Compound & System & Theory & Remark & Initial-state ΔBE(O 1s) vs. the O mean in the defect-free film [eV] & Defect-induced initial-state shift in the O 1s binding energy of the same atom [eV] \\
\hline
amorphous InGaZnO₄ & O atom (bonded to 2 In and 1 Ga; 3.51 Å from the defect) at an O vacancy (charge 0; the missing O was bonded to 2 In and 1 Zn; nearest metals In at 1.7 Å, In at 2.0 Å, Zn at 2.6 Å, Ga at 3.4 Å and Ga at 3.7 Å) & DFT (r2SCAN) & not checked against measurements; a learned potential made the glass; with the core hole its sign may differ & -0.46 & 0.04 \\